Formula	Symmetry	Case	Theory	r²SCAN bandgap before the G₀W₀ correction [eV]
rhodochrosite (MnCO3)	R-3c	-	DFT (r²SCAN)	3.50
CuCrF6	R-3	start: r²SCAN	DFT (r²SCAN)	0.35
ordered Sr0.5Ca0.5FeO2	I-42m	start: r²SCAN	DFT (r²SCAN)	1.08
KNiCrF6	F-43m	start: r²SCAN	DFT (r²SCAN)	2.76